With SCAN+rVV10, we obtain for H4I4SeSn4Te3 (R3m, rhombohedral) an electron band mass of 0.50 m0.